First-principles data

α-cristobalite SiO2(101) with 4.9 single silanols per nm², band of the O-H stretch of hydrogen-bonded OH2 bonded to Y (one mode per cell) at the reacting site before the step Y-O-H* + HfCl4 → Y-O-HfCl3* + HCl (earlier: YCp3 binds at O-H and loses Cp as CpH, then H2O replaces the grafted group's Cp with OH, releasing CpH (twice)), 1.6 nm² cell by rev-vdW-DF2 (remark: such values missed their lab check in r2SCAN+rVV10; one OH had gained or lost an atom beforehand, which the equation doesn't show) -> vibrational frequency in the harmonic approximation 3072 1/cm